Computed values

| Compound | System | Theory | Remark | Minimum log10 ratio of the uptake rate on Ru(0001) to that on Al2O3 at 150 °C | Upper bound on log10 of the uptake-rate ratio, Ru(0001) to Al2O3, at 150 °C |
|---|---|---|---|---|---|
| clean Ru(0001) surface versus an a-Al2O3 surface with 7.2 OH groups per nm² | initial uptake of trimethylaluminium after the inhibitor acetic acid (100 Pa; a full layer wherever it stays), p_precursor = 10 Pa | transition-state theory on optB88-vdW//r2SCAN+rVV10 (no better than guessing on published processes) | r2SCAN+rVV10 missed its lab check on sticking probabilities; first steps on ideal surfaces, not a film's selectivity; one patch of a glass that a learned potential made; the limits are for a further step that takes 1 s or no time; the slab has a lower form; this approach missed its lab check on selectivity; uptake on Al2O3 is rough; uptake on Ru(0001) may be too low | -17.0 | -11.1 |